Calculated properties

When the etch step (*O)3Si(CH3) + HF(g) + HF(g) → (*O)3SiF + CH4(g) + HF(g) (HF replacing CH3, with a second HF as the proton's relay) on amorphous SiO₂ surface bearing 4.1 Si-CH₃ groups per square nanometer (Si center with bond distances of 1.62, 1.64 and 1.67 Å to O and 1.85 Å to C before reaction, 1.85 Å bond cleaved, 1.45 nm² simulation cell) is calculated with RPBE//r²SCAN+rVV10 (remark: not checked against measurements; one patch of a glass that a learned potential made; one site of one small amorphous model), the simultaneous adsorption energy of both reactant molecules (below zero when bound) is -0.45 eV.
When the etch step (*N)2SiF2 + HF(g) + NH3(g) → (*N)SiF3 + *NH + NH3(g) (HF breaking the Si-N back bond, with NH3 as the proton's relay; once the site has reacted with 1 HF) on amorphous Si3N4 with 4.3 F and 4.3 NH per nm² (at the Si that starts bonded to F at 1.58, F at 1.58, N at 1.72 and N at 1.74 Å, whose 1.72 Å bond breaks, 1.16 nm² cell) is calculated with rev-vdW-DF2//r²SCAN+rVV10 (remark: not checked against measurements; a lower adsorbed state, with the proton already passed, may exist; one patch of a glass that a learned potential made; one site of one small amorphous model; the surface is metastable, as it has a lower form), the simultaneous adsorption energy of both reactant molecules (below zero when bound) is -1.27 eV.
When the etch step (*Ge)2(*SiH)Ge(OH) + H2O(g) + H2O(g) → (*Ge)2Ge(OH)2 + *SiH2 + H2O(g) (H2O breaking the Ge-Si dimer bond, with a second H2O as the proton's relay) on Si₀.₅Ge₀.₅(100)-(2×1) with its dimer atoms each bearing one H (1.22 nm² surface cell) is calculated with HSE06-D3(BJ)//r²SCAN+rVV10 (remark: not checked against measurements; one random arrangement of the alloy), the joint adsorption energy of both molecules prior to reaction, with negative values for bound states is -0.84 eV, the energy of reaction between the separated reactants and the separated products is -0.27 eV, the reaction energy before product desorption, relative to the separated reactants is -0.50 eV and the energy of the desorbed gaseous product relative to its adsorbed state is 0.23 eV.
When the etch step (*Si)2(*SiCl)SiCl + H2O(g) + H2O(g) → (*Si)2(*SiCl)Si(OH) + HCl(g) + H2O(g) (H2O replacing Cl, with a second H2O as the proton's relay) on (2×1) Si(100) with one chlorine atom chemisorbed on each atom of the surface dimers (1.18 nm² surface cell) is calculated with r²SCAN+rVV10 (remark: not checked against measurements), the simultaneous adsorption energy of both reactant molecules (below zero when bound) is -0.56 eV, the net energy change from isolated reactants to isolated products is 0.11 eV, the energy of the adsorbed products relative to the separated reactants is -0.74 eV and the total desorption energy of the two gaseous products is 0.85 eV.
We ran rev-vdW-DF2//r²SCAN+rVV10 on the etch step (*Ge)2(*GeH)GeF + HF(g) + H2O(g) → (*Ge)2GeF2 + *GeH2 + H2O(g) (HF breaking the Ge-Ge dimer bond, with H2O as the proton's relay) on (2×1) Ge(100) with one hydrogen atom chemisorbed on each atom of the surface dimers (1.28 nm² surface cell) (remark: not checked against measurements) and found that its simultaneous adsorption energy of both reactant molecules (below zero when bound) is -0.90 eV, its net energy change from isolated reactants to isolated products is -0.54 eV, its energy of the adsorbed products relative to the separated reactants is -0.85 eV and its energy required to desorb the volatile reaction product is 0.31 eV.
We ran RPBE//r²SCAN+rVV10 on the etch step *InF + *O + HF(g) + H2O(g) → *InF-F + *O-H + H2O(g) (HF splitting its H-F bond over InF and O, with H2O as the proton's relay) on fluorinated bixbyite In₂O₃(111) at a bridging F coverage of 3.4 nm⁻² (at a site with one In that starts bonded to O at 2.15, O at 2.16, O at 2.20, O at 2.25, O at 2.27 and F at 2.28 Å, 1.78 nm² cell) (remark: not checked against measurements) and found that its simultaneous adsorption energy of both reactant molecules (below zero when bound) is -1.11 eV.